Computed values

* NbS4W (Pm), nanosheet, number of layers: 1: PW91 (remark: doubtful: it includes the strain energy of another functional's geometry) formation enthalpy -0.96 eV atom⁻¹
* CGeSn2 (P-4m2), neutral carbon vacancy defect, simulation box of 32 atoms: PBE mean radial shift ⟨Δr⟩ of the defect's first neighbours (negative if inward) -0.112 angstrom, largest atomic shift in the host crystal 0.290 angstrom
* ClI2Na3 (P-3m1), (11-20) slab, 4.4 Å thick: HSE06 VBM depth below vacuum 6.69 eV
* Pt3Se10Ti2 (P-3m1), aluminum replacing platinum (site 1 of 2), 11.1% Al substitution: GFN1-xTB (tight binding) average DOS within approximately ±0.4 eV of the Fermi level 0.802 states/eV per atom
* Si8TaTi2Zr (Pmm2), antimony replacing silicon (site 4 of 8), 6.25% Sb substitution: LDA average DOS within approximately ±0.4 eV of the Fermi level 0.410 states/eV per atom
* TiSnSe4 (P3m1), neutral Ti interstitial, 24-atom cell, from the pure elements: rVV10 (remark: doubtful) formation energy -1.71 eV
* 1T-tantalum disulfide, nanosheet, number of layers: 1: PBE+D3(BJ) formation enthalpy -1.04 eV atom⁻¹
* cubic cadmium sulphide (F-43m), (110) slab, 16.5 Å thick: HSEsol VBM depth below vacuum 6.69 eV; vs measured: CdS (phase not stated): ionisation energy 6.7 eV (single crystal, (110) face, 1x1 surface)
* In2Ga2Se3Te (P3m1), Bi substituting for Te, 1 in 4: LDA (remark: doubtful) total spin magnetic moment of the cell 0.333 μ_B, maximum site-projected spin moment 0.059 μ_B
* Ca2ClF3 (R3m), (11-20) slab, 5.9 Å thick: WC calculated bandgap 5.38 eV
* Cr2GaNb (Ama2): RPBE (remark: doubtful: it includes the strain energy of another functional's geometry) formation enthalpy 0.03 eV atom⁻¹
* As2In6P3Sb (P31m), lead replacing indium (next to 1 As and 3 P), 16.7% Pb substitution: PBEsol (remark: doubtful) total spin magnetic moment of the cell 0.032 μ_B, maximum site-projected spin moment 0.003 μ_B